Within r2SCAN+U, Gd3YV4O16 (C222, #21) (remark: without scattering by spins) is found to have a lattice thermal conductivity along the a axis at room temperature from the Boltzmann transport equation with r2SCAN+U of 7.39 W/mK, a lattice thermal conductivity along the b axis at room temperature (BTE, r2SCAN+U) of 6.05 W/mK, a κ_ph ∥ c (300 K, BTE, r2SCAN with Hubbard U) of 5.89 W/mK, a phonon thermal conductivity κ_ph in the direction where it is highest, from the Boltzmann equation with r2SCAN+U at room temperature of 7.39 W/mK and an average κ_L at room temperature without isotope scattering (r2SCAN+U, phonon BTE) of 6.46 W/mK.
Within r2SCAN+U, CaNi(CO3)2 (R-3) (remark: without scattering by spins) is found to have a lattice thermal conductivity along the a axis at room temperature from the Boltzmann transport equation with r2SCAN+U of 7.35 W/mK, a lattice thermal conductivity along the b axis at room temperature (BTE, r2SCAN+U) of 7.35 W/mK, a κ_ph ∥ c (300 K, BTE, r2SCAN with Hubbard U) of 6.05 W/mK, a phonon thermal conductivity κ_ph in the direction where it is highest, from the Boltzmann equation with r2SCAN+U at room temperature of 7.35 W/mK and an average κ_L at room temperature without isotope scattering (r2SCAN+U, phonon BTE) of 6.96 W/mK.